HSE predicts that α-CsCl (at 3 GPa) has a calculated band gap of 6.4 eV. Experiment gives CsCl (CsCl type, Pm-3m) at ambient pressure a band gap of 8.3 eV (mostly low-temperature values). PBE+D3(BJ) gives brucite MgH2O2 (P-3m1) (-0.5% uniaxial strain along [11-20]) a lattice constant a of 3.152 Å, a lattice constant c of 4.588 Å, a density of 2.461 g/cm³, a mean distance to the nearest neighbour of 1.191 Å, a shortest distance from O to its first shell of neighbours of 0.965 Å and a longest distance from O to its first shell of neighbours of 0.965 Å. Measurements on unstrained MgH2O2 (brucite, P-3m1) find a = 3.147, c = 4.769 Å and a density of 2.39 g/cm³ (from specific gravity).